{"formula": "shorted capacitor of tetragonal (P42/nmc) ZrO2 (100) between RuAl(110) electrodes", "case": "8 cation planes thick, clamped to the polar phase's lattice, pseudocubic indices, fourfold axis in the plane along the polar phase's long axis, CsCl-type RuAl strained to fit the film, abrupt single-domain model", "xc": "PBEsol on r2SCAN+rVV10 geometries", "remark": "not checked against measurements", "out-of-plane E-field magnitude inside the film [MV/cm]": 0.1}
{"formula": "amorphous oxide with a metal composition of In:Ga:Zn = 2:1:3", "case": "O atom (bonded to 1 In and 3 Zn; 2.62 Å from the defect) at an O vacancy holding two H (charge +2; as one H on metal and a hydroxyl; the missing O was bonded to 3 In and 1 Zn; nearest metals In at 2.1 Å, In at 2.1 Å, Zn at 2.5 Å, In at 2.6 Å and Zn at 3.2 Å)", "xc": "LAK on r2SCAN geometries", "remark": "such values missed their lab check; a learned potential made the glass", "¹⁷O quadrupole coupling constant (C_Q) [MHz]": 2.51}
{"formula": "polar Pca2₁ phase of HfO2 with 6.25 cat.% Mg and 6.25 cat.% W", "case": "σ = 0, Hf28Mg2W2O64 SQS (one configuration), monodomain, direction 1 = longest axis, direction 3 = +P defined from the fluorite structure", "xc": "DFT-PBEsol", "remark": "not checked against measurements", "stress-form piezoelectric constant (e33) [C/m2]": -1.40, "stress-form piezoelectric constant (e31) [C/m2]": -2.00, "stress-form piezoelectric constant (e32) [C/m2]": -1.42, "stress-form piezoelectric constant (e15) [C/m2]": -0.30, "stress-form piezoelectric constant (e24) [C/m2]": 0.68}
{"formula": "ordered Hf0.5Zr0.5O2", "sg": "Cmmm", "case": "palladium in an interstitial position (Pd_{i})", "xc": "DFT-r2SCAN", "remark": "the spin is unsure; a lower state may be missing", "no. of unpaired e⁻ (charge +4)": 0.0, "no. of unpaired e⁻ (charge +3)": 1, "no. of unpaired e⁻ (charge +2)": 0.0, "no. of unpaired e⁻ (charge +1)": 1, "no. of unpaired e⁻ (charge 0)": 0.0, "no. of unpaired e⁻ (charge -2)": 0.0}
{"formula": "gas-phase silylation NbCp(CO)4 + SiH4 → Nb(SiH3)(CO)4 + CpH", "xc": "ωB97M-V on a saddle from the learned potential OrbMol-v2", "remark": "not checked against measurements; DFT didn't confirm this saddle", "singlet transition-state energy without ZPE relative to the free reactants [kJ/mol]": 318.8}
{"formula": "β-Si3N4(0001) (NH2: 6.0 nm⁻², NH: 6.0 nm⁻²)", "case": "band of the C-C stretch of CH3 bonded to C (the 3rd highest in wavenumber of 3 such; 2 modes per cell) at the reacting site after the step N-H* + Mo(NtBu)2(NMe2)2 → N-Mo(NtBu)2(NMe2)* + HNMe2, cell covering 1.5 square nanometres", "xc": "r2SCAN+rVV10", "remark": "not checked against measurements; the product may have lower forms", "surface-normal component of the infrared intensity per cell [km/mol]": 0.5}
{"formula": "polar Pca2₁ ZrO2 containing Pr on 6.25% of cation sites together with compensating O-site vacancies on 1.56% of O sites", "case": "0 GPa, one Zr30Pr2O63 quasirandom supercell, spatially uniform +P to −P switching, tetragonal pathway", "xc": "HSE06 on r2SCAN+rVV10 geometries", "remark": "4f levels left out", "computed bandgap energy (at the transition state) [eV]": 4.95}
{"formula": "hydroxylated (-111)-oriented monoclinic HfO2 surface with 2.3 × 10¹⁴ terminal and 2.3 × 10¹⁴ bridging OH per cm²", "case": "band of the antisymmetric Hf-O stretch of O bonded to two Hf (one mode per cell) at the reacting site after the step O-H* + Hf(OMe)4 → O-Hf(OMe)3* + MeOH, cell covering 1.3 square nanometres", "xc": "r2SCAN+rVV10", "remark": "the product may have lower forms", "average length of the bonds undergoing the stretching vibration [Å]": 1.927, "k_∥ (Cartesian, interatomic, along the bond) [eV/Å²]": 21.3, "portion of the band attributable to the stated motion [%]": 70}
{"formula": "Ti at the Σ13 (510)[001] symmetric tilt grain boundary in fcc Al", "case": "one solute atom per 1.22 nm²", "xc": "DFT-r2SCAN", "remark": "not checked against measurements; may depend on the cell's size", "free surface segregation energy E_seg (bulk Al substitutional reference, as-cleaved solute site, exothermic negative) [eV]": 1.01}
{"formula": "Mo self-diffusion along the coincidence interface of Mo(110) with Ti(0001)", "case": "matched at 15:14 surface cells, rotated by 0.4°, Ti strained by 1.4% and -0.6%", "xc": "DFT-r2SCAN", "remark": "this method missed its lab check; an idealized interface; may depend on the cell's width; metastable, as the host can rebuild around the defect; the interface's composition is only metastable; not relaxed in its magnetic state", "Mo self-interstitial atom formation energy [eV]": -0.82}
{"formula": "wurtzite AlN", "sg": "P63mc", "case": "Y on Al's site next to a vacancy of N, charge +2, spin 1/2, about Cs symmetry, nucleus: N with 4 Al at 1.85 to 1.94 Å, 1.85 Å from the atom with the most spin, mean of 2 alike", "xc": "PBEsol on HSE06 geometries", "isotropic hyperfine parameter A_iso of ¹⁴N [MHz]": 5.21, "¹⁴N anisotropic hyperfine constant b (A∥ = a + 2b) [MHz]": 0.85, "C_Q(¹⁴N) [MHz]": 0.66, "Voronoi spin population of the atom [electrons]": 0.018}
{"formula": "amorphous hydrogenated silicon-rich nitride (SiN:H) with 13 atomic percent hydrogen (simulation cell Si52N56H16)", "case": "reaction Si-H + HCl → Si-Cl + H2 of one molecule with one Si-H bond, minimum over the sampled bonds of this type", "xc": "PBE0-D3(BJ) on r2SCAN+rVV10 geometries", "remark": "barely checked against measurements; the glass is a bond-switching model; probably about 0.2 eV too low, to judge by coupled cluster on molecules; the molecule may have easier ways to react", "energy of the transition state with respect to the separated reactants (free molecule and glass) [eV]": 0.18}